{"formula": "Li2Ta3N5", "sg": "C2/m", "case": "(100) surface, 9.7 Å film", "xc": "r2SCAN", "electron work function [eV]": 2.98}
{"formula": "SrY4Rh5 (110) surface", "sg": "P4/mmm", "case": "4.8 Å film", "xc": "r2SCAN", "electron work function [eV]": 3.12}
{"formula": "Sr4Mg3", "case": "(110) film, about 9 Å thick, with Zn for the outermost Mg", "xc": "SG4", "electron work function [eV]": 2.49}
{"formula": "CaMg5Y4 (101) surface", "sg": "P4/mmm", "case": "11.1 Å film", "xc": "r2SCAN", "electron work function [eV]": 3.13}
{"formula": "Sc3Sb2S (11-20) surface", "sg": "P-3m1", "case": "7.8 Å film", "xc": "v2-sregTM", "electron work function [eV]": 4.00}
{"formula": "RbCuFCl2 (100) surface", "sg": "I4/mcm", "case": "10.9 Å film", "xc": "PBEsol", "electron work function [eV]": 6.26}
{"formula": "Rh3Sn4 (10-11) surface", "sg": "R-3m", "case": "10.5 Å film", "xc": "SOGGA", "electron work function [eV]": 4.24}
{"formula": "LaNi3Zn2", "case": "(110) film, about 12 Å thick (on the ordered crystal's own axes)", "xc": "HSE06", "electron work function [eV]": 3.47}
{"formula": "MnNi5", "case": "(10-10)-oriented slab, about 7 Å thick ({11-20} on the underlying hexagonal axes)", "xc": "HISS", "remark": "doubtful", "electron work function [eV]": 4.02}
{"formula": "Ti3Zn2Ga (101) surface", "sg": "P4/mmm", "case": "8.1 Å film", "xc": "r2SCAN", "electron work function [eV]": 3.95}
{"formula": "Ta2W3Si10 (100) surface", "sg": "C2/m", "case": "12.5 Å film", "xc": "PBEsol", "electron work function [eV]": 4.65}
{"formula": "IrRhNi2Al4 (11-20) surface", "sg": "R-3m", "case": "4.2 Å film", "xc": "HSE06", "electron work function [eV]": 4.88}
{"formula": "Sr6GeN2 (010) surface", "sg": "C2/m", "case": "10.5 Å film", "xc": "HSE06", "electron work function [eV]": 2.53}
{"formula": "Cu5Sb", "case": "(010)-oriented slab, about 8 Å thick, with Pb for the outermost Sb", "xc": "HISS", "electron work function [eV]": 4.45}
{"formula": "Ba2Sr8Mg (110) surface", "sg": "C2/m", "case": "18.2 Å film", "xc": "PBEsol", "electron work function [eV]": 2.42}
{"formula": "ordered W0.5Mo0.5C (100) surface", "sg": "Imm2", "case": "4.3 Å film", "xc": "r2SCAN", "electron work function [eV]": 4.39}
{"formula": "1T-NbTe2", "sg": "P-3m1", "case": "sheet, 1 layer", "xc": "MVS", "electron work function [eV]": 4.88}
{"formula": "TaNi4Ga (100) surface", "sg": "C2/m", "case": "6.4 Å film", "xc": "HISS", "electron work function [eV]": 4.75}
{"formula": "TiTa (100) surface", "sg": "P4/nmm", "case": "14.7 Å film", "xc": "LDA", "electron work function [eV]": 3.82}
{"formula": "Ti2FeIn", "case": "(110) film, about 8 Å thick (on the ordered crystal's own axes), with Ga for the outermost In", "xc": "PBEsol", "electron work function [eV]": 4.32}
{"formula": "In5AlAs3Sb3 (110) surface", "sg": "Amm2", "case": "8.2 Å film", "xc": "PBEsol", "electron work function [eV]": 4.22}
{"formula": "BaMgAu (101) surface", "sg": "P4/nmm", "case": "4.0 Å film", "xc": "r2SCAN+SOC", "electron work function [eV]": 2.95}
{"formula": "BaZn2Al (11-20) surface", "sg": "R-3m", "case": "6.6 Å film", "xc": "HSE12s", "electron work function [eV]": 3.22}
{"formula": "Pd4Te (110) surface", "sg": "P-42_1c", "case": "3.8 Å film", "xc": "r2SCAN+SOC", "electron work function [eV]": 4.72}